{"compound": "YBiTe3", "space_group": "R3m", "method": "r²SCAN+rVV10", "conduction-band effective mass [mₑ]": 0.82}
{"compound": "PbS", "space_group": "#71", "method": "r²SCAN", "conduction-band effective mass [mₑ]": 0.34, "experiment": "PbS (Fm-3m): electron mass = 0.16 m_e (300 K, n-type, 1-17e17 cm-3, apparent Faraday mass assuming spherical energy surfaces, Faraday rotation)"}
{"compound": "RbCaSb", "space_group": "#129", "method": "r²SCAN", "conduction-band effective mass [mₑ]": 0.55}
{"compound": "CaZn2As2", "space_group": "#164", "method": "r²SCAN", "conduction-band effective mass [mₑ]": 0.19}
{"compound": "HgIn2Se4", "space_group": "#82", "method": "r²SCAN", "conduction-band effective mass [mₑ]": 0.14}
{"compound": "NaAgPdCl6", "space_group": "#149", "method": "r²SCAN", "conduction-band effective mass [mₑ]": 1.09}
{"compound": "BaLa2S4", "space_group": "I-42d", "method": "r²SCAN", "conduction-band effective mass [mₑ]": 0.83}
{"compound": "BaCN2", "space_group": "#166", "method": "r²SCAN", "conduction-band effective mass [mₑ]": 0.59}
{"compound": "La2CBr2", "space_group": "#166", "method": "r²SCAN", "conduction-band effective mass [mₑ]": 0.72}
{"compound": "β-TeI", "space_group": "#12", "method": "r²SCAN+rVV10", "conduction-band effective mass [mₑ]": 0.36}
{"compound": "pseudocubic CdIn2Se4", "method": "r²SCAN+rVV10", "conduction-band effective mass [mₑ]": 0.16, "experiment": "electron mass = 0.15 m_e (α, 300 K, thermoelectric power)"}
{"compound": "Hg5As2I4", "space_group": "Cc", "method": "r²SCAN+rVV10", "conduction-band effective mass [mₑ]": 0.13}
{"compound": "LaHgI5", "space_group": "#8", "method": "r²SCAN", "conduction-band effective mass [mₑ]": 1.00}
{"compound": "mcconnellite (CuCrO2)", "method": "r²SCAN+U", "conduction-band effective mass [mₑ]": 1.13}
{"compound": "LiSn(CN2)N", "space_group": "#156", "method": "r²SCAN", "conduction-band effective mass [mₑ]": 0.28}
{"compound": "PdPtCl6", "space_group": "P-1", "method": "r²SCAN+rVV10", "conduction-band effective mass [mₑ]": 1.78}
{"compound": "Ac2ZnO4", "space_group": "#129", "method": "r²SCAN", "conduction-band effective mass [mₑ]": 0.53}
{"compound": "Ac2CoFeO6", "space_group": "#225", "method": "r²SCAN+U", "conduction-band effective mass [mₑ]": 1.15}
{"compound": "In2Te3", "space_group": "Pmmn", "method": "r²SCAN+rVV10", "conduction-band effective mass [mₑ]": 0.25, "experiment": "In2Te3 (F-43m): electron mass = 0.7 m_e (300 K)"}
{"compound": "BaZn2P2", "space_group": "P-3m1", "method": "r²SCAN", "conduction-band effective mass [mₑ]": 0.45}
{"compound": "hexagonal delafossite CuScO2", "method": "r²SCAN", "conduction-band effective mass [mₑ]": 1.16}
{"compound": "HgZnI4", "space_group": "C2/c", "method": "r²SCAN", "conduction-band effective mass [mₑ]": 0.33}
{"compound": "CuScS2", "space_group": "P3m1", "method": "r²SCAN", "conduction-band effective mass [mₑ]": 0.86}
{"compound": "Ga2GeTe", "space_group": "#26", "method": "r²SCAN+rVV10", "conduction-band effective mass [mₑ]": 0.27}